Computed values

compound; case; theory; remark; result
clean Cu(110); "reaction MoCl5 → MoCl5* (between the inhibitors) at a full inhibitor layer of aniline (bound by aniline → C6H6N* + ½ H2; 3.7 per nm²), 1.08 nm² supercell"; optB88-vdW//r2SCAN+rVV10; "not checked against measurements; the top may be a constrained point on the way into the layer"; transition-state energy (relative to the separated reactants) -1.05 eV
bare TaN(100), cubic phase, distorted; "reaction Hf(NMe2)4 → C8H23HfN4* + H* (by C-H scission, on the surface's metal atoms; Hf(NMe2)4 = tetrakis(dimethylamido)hafnium), 1.54 nm² supercell"; rev-vdW-DF2//r2SCAN+rVV10; "r2SCAN+rVV10 missed its lab check on barriers; a structure isn't fully relaxed; its electronic state is in doubt; the ideal slab's distortion is peculiar to this cell"; transition-state energy (relative to the separated reactants) -2.83 eV
clean Ru(0001); "reaction [C2H5S]* + Ru(tmm)(CO)3 → [C2H5S]Ru(tmm)(CO)2* + CO (Ru(tmm)(CO)3 = tricarbonyl(trimethylenemethane)ruthenium) at a full inhibitor layer of diethyl disulfide (bound by Et2S2 → 2 C2H5S*; 2.5 per nm²), 1.57 nm² supercell"; optB88-vdW//r2SCAN+rVV10; "not checked against measurements; from a constrained structure, not a true saddle"; "transition-state energy (relative to the separated reactants) 2.65 eV; activation barrier (from the adsorbed state) 3.16 eV"
a-HfO2 with an OH site density of 6.7 sites/nm²; "reaction [C5HF6O2]* + HfCl4 → Cl* + [C5HF6O2]HfCl3* at a full inhibitor layer of hexafluoroacetylacetone (enol) (bound by Hhfac + OH* → C5HO2F6* + H2O; 2.5 per nm²), less one molecule per cell,, 1.19 nm² supercell"; rev-vdW-DF2//r2SCAN+rVV10; "not checked against measurements; a lower path may exist; one patch of a glass that a learned potential made; the reference layer relaxed to a lower form; the top may be a constrained point on the way into the layer; the top of the way in, as none of the reaction's own was located"; transition-state energy (relative to the separated reactants) -0.31 eV
clean TiN(100) surface; "reaction MoO2Cl2 → MoO2Cl2* (between the inhibitors) at a full inhibitor layer of butanoic acid (bound by nPrCOOH → C4H7O2* + ½ H2; 5.6 per nm²), less one molecule per cell,, 1.78 nm² supercell"; r2SCAN+rVV10; "not checked against measurements; the top may be a constrained point on the way into the layer"; transition-state energy (relative to the separated reactants) -0.71 eV
hydroxylated m-ZrO2(-111), bridging OH coverage 4.5 nm⁻²; "reaction [C2H3O2]* + HfCl4 → Cl* + [C2H3O2]HfCl3* at a full inhibitor layer of acetic acid (bound by AcOH + OH* → C2H3O2* + H2O; 4.5 per nm²), less one molecule per cell,, 1.33 nm² supercell"; ωB97M-V//r2SCAN+rVV10; "not checked against measurements; a higher saddle may lie on the way; an unconfirmed saddle"; "transition-state energy (relative to the separated reactants) -2.37 eV; activation barrier (from the adsorbed state) 0.23 eV"
clean W(110); "reaction Hf(NO3)4 → HfN4O12* (with its ring open) at a full inhibitor layer of aniline (bound by aniline → C6H6N* + ½ H2; 2.7 per nm²), 1.48 nm² supercell"; optB88-vdW//r2SCAN+rVV10; "not checked against measurements; from a constrained structure, not a true saddle; the inhibitors move aside, over an unknown barrier"; transition-state energy (relative to the separated reactants) -2.80 eV
a-MoO3 surface (4.1 OH nm⁻²) representing the native oxide of molybdenum; "reaction Ru(EtCp)2 → C14H17Ru* + H* (by C-H scission; Ru(EtCp)2 = bis(ethylcyclopentadienyl)ruthenium) at a full inhibitor layer of bis(dimethylamino)dimethylsilane (bound by SiMe2(NMe2)2 + H* → SiC4H12N* + C2H7N; 2.0 per nm²), less one molecule per cell,, 1.46 nm² supercell"; optB88-vdW//r2SCAN+rVV10; "not checked against measurements; from a constrained structure, not a true saddle; one patch of a glass that a learned potential made"; "transition-state energy (relative to the separated reactants) 0.12 eV; shift of the transition-state energy by the inhibitor (inhibited less uninhibited surface, each at its best site) 0.24 eV"
amorphous Al2O3 with 7.2 OH per nm²; "reaction MoCl5 → MoCl4* + Cl* at a full inhibitor layer of octylphosphonic acid (bound by OctPO3H2 → OctPO3H2*; 4.5 per nm²), 1.11 nm² cell"; HSE06-D3(BJ)//r2SCAN+rVV10; "not checked against measurements; from a constrained structure, not a true saddle; one patch of a glass that a learned potential made; the reference layer relaxed to a lower form; the slab has a lower form"; "transition-state energy (relative to the separated reactants) 4.46 eV; activation barrier (from the adsorbed state) 5.08 eV; shift of the transition-state energy by the inhibitor (inhibited less uninhibited surface, each at its best site) 6.42 eV"
bare Pt(111); reaction Ru(cymene)(chd) → Ru(chd)* + cymene* (Ru(cymene)(chd) = (1,3-cyclohexadiene)(p-cymene)ruthenium), 1.07 nm² cell; RPBE//r2SCAN+rVV10; "r2SCAN+rVV10 missed its lab check on barriers; from a constrained structure, not a true saddle; its electronic state is in doubt"; transition-state energy (relative to the separated reactants) 1.02 eV
OH-terminated disordered RuO2 layer on Ru(0001) at 3.8 OH/nm², modelling native ruthenium oxide; reaction O-H* + Hf(NEtMe)4 → O-Hf(NEtMe)3* + HNEtMe (Hf(NEtMe)4 = tetrakis(ethylmethylamido)hafnium), 1.57 nm² supercell; RPBE//r2SCAN+rVV10; "r2SCAN+rVV10 missed its lab check on barriers; a lower path may exist; a structure isn't fully relaxed; its electronic state is in doubt; one patch of a glass that a learned potential made"; transition-state energy (relative to the separated reactants) 1.05 eV
bare W-terminated (0001) surface of WC; "reaction HfCl4 → HfCl3* + Cl* at a full inhibitor layer of aniline (bound by aniline → C6H6N* + ½ H2; 3.4 per nm²), 0.88 nm² supercell"; rev-vdW-DF2//r2SCAN+rVV10; "not checked against measurements; the inhibitors move aside, over an unknown barrier; the layer has a lower form"; "transition-state energy (relative to the separated reactants) 0.33 eV; activation barrier (from the adsorbed state) 1.13 eV; reaction energy (from the separated reactants to the adsorbed products) -1.81 eV"
wurtzite CoO(0001) with 5.7 bridging OH per nm² (a model of native cobalt oxide); "reaction O-[C6H11]* + Hf(NMe2)4 → O-Hf(NMe2)3* + [C6H11]NMe2* (Hf(NMe2)4 = tetrakis(dimethylamido)hafnium) at a full inhibitor layer of 3-hexyne (bound by hexyne + H* → C6H11*; 2.8 per nm²), 1.40 nm² supercell"; rev-vdW-DF2//r2SCAN+rVV10; "not checked against measurements; from a constrained structure, not a true saddle; other bonds change too; this method nearly closes the oxide's gap"; "transition-state energy (relative to the separated reactants) 3.36 eV; activation barrier (from the adsorbed state) 3.86 eV"
bare Co(0001); "reaction C4H7O* + H2 → butanal + H* at a full inhibitor layer of butanal (bound by butanal → C4H7O* + ½ H2; 6.1 per nm²), 1.47 nm² cell"; RPBE//r2SCAN+rVV10; "r2SCAN+rVV10 missed its lab check on layers' densities and losses; a higher saddle may lie on the way; the reference surface relaxed to a lower form; the surface rearranged as it relaxed"; transition-state energy (relative to the separated reactants) 0.47 eV
clean Mo(110); "reaction InMe3 → InMe2* + Me* (InMe3 = trimethylindium) at a full inhibitor layer of butanethiol (bound by BuSH → C4H9S* + ½ H2; 5.9 per nm²), 1.54 nm² supercell"; rev-vdW-DF2//r2SCAN+rVV10; "not checked against measurements; from a constrained structure, not a true saddle; the inhibitors move aside, over an unknown barrier; the top may be a constrained point on the way into the layer"; transition-state energy (relative to the separated reactants) 2.21 eV
amorphous Si3N4 surface with 4.3 NH2 nm⁻² and 4.3 NH nm⁻²; "reaction Ru(tmm)(CO)3 → Ru(tmm)(CO)2* + CO (Ru(tmm)(CO)3 = tricarbonyl(trimethylenemethane)ruthenium) at a full inhibitor layer of 1,2-ethanedithiol (bound by ethanedithiol + NH2* → C2H5S2* + NH3; 3.4 per nm²), 1.16 nm² supercell"; r2SCAN+rVV10; "not checked against measurements; its edge-sharing tetrahedra may be unusually reactive; one patch of a glass that a learned potential made; the reference layer relaxed to a lower form; the slab has a lower form"; "transition-state energy (relative to the separated reactants) 1.89 eV; shift of the transition-state energy by the inhibitor (inhibited less uninhibited surface, each at its best site) 0.97 eV; reaction energy (from the separated reactants to the adsorbed products) 1.82 eV; reaction energy (from the separated reactants to the separated products) 1.77 eV"
a-SiO2 with an OH site density of 4.1 sites/nm²; "reaction O-H* + GaMe3 → O-GaMe2* + CH4 (GaMe3 = trimethylgallium) at a full inhibitor layer of (dimethylamino)trimethylsilane (bound by SiMe3(NMe2) + H* → SiC3H9* + C2H7N; 2.8 per nm²), 1.45 nm² supercell"; HSE06-D3(BJ)//r2SCAN+rVV10; "not checked against measurements; one patch of a glass that a learned potential made; the slab has a lower form"; "transition-state energy (relative to the separated reactants) 1.16 eV; activation barrier (from the adsorbed state) 1.70 eV; shift of the transition-state energy by the inhibitor (inhibited less uninhibited surface, each at its best site) 1.54 eV; reaction energy (from the separated reactants to the adsorbed products) -0.52 eV; reaction energy (from the separated reactants to the separated products) -0.91 eV"
bare tetragonal W2N(001) (β-Mo2N structure type); "reaction Ru(tmm)(CO)3 → C7H5O3Ru* + H* (by C-H scission, on the surface's metal atoms; Ru(tmm)(CO)3 = tricarbonyl(trimethylenemethane)ruthenium), 1.46 nm² supercell"; rev-vdW-DF2//r2SCAN+rVV10; "r2SCAN+rVV10 missed its lab check on barriers; its electronic state is in doubt; the slab has a lower form"; transition-state energy (relative to the separated reactants) -3.73 eV
clean Rh(111); "reaction HfCl4 → HfCl3* + Cl* at a full inhibitor layer of butanethiol (bound by BuSH → C4H9S* + ½ H2; 7.0 per nm²), 0.99 nm² supercell"; rev-vdW-DF2//r2SCAN+rVV10; "not checked against measurements; a surface atom is drawn up, over an unknown barrier; its electronic state is in doubt; r2SCAN+rVV10's magnetism here may be an artefact; the top may be a constrained point on the way into the layer"; "transition-state energy (relative to the separated reactants) 5.35 eV; shift of the transition-state energy by the inhibitor (inhibited less uninhibited surface, each at its best site) 7.28 eV"
hydroxylated hexagonal La2O3(0001) slab with a surface OH concentration of 10.0 nm⁻²; "reaction HfCl4 → HfCl3* + Cl* at a full inhibitor layer of butanethiol (bound by BuSH + OH* → C4H9S* + H2O; 5.8 per nm²), 1.20 nm² supercell"; r2SCAN+rVV10; "not checked against measurements; an unconfirmed saddle; the inhibitors move aside, over an unknown barrier; the slab has a lower form; the surface has many forms, and lower ones may exist"; "transition-state energy (relative to the separated reactants) 1.68 eV; activation barrier (from the adsorbed state) 2.03 eV; shift of the transition-state energy by the inhibitor (inhibited less uninhibited surface, each at its best site) 4.88 eV"